Simulation summary

1. MoNbN2 (R-3m, no. 166): DFT (r2SCAN) density of states within about 0.2 eV of the Fermi level 0.632 states/eV per atom, mean Fermi velocity 5.590 10⁵ m/s
2. NiMo2TiSi4 (Pm, no. 6), under uniaxial strain of -1% in the [100] direction: DFT-PBE density of states within about 0.2 eV of the Fermi level 0.493 states/eV per atom, energy relative to the unstrained cell 1.109 meV/atom, uniaxial stress, positive in tension -2.409 GPa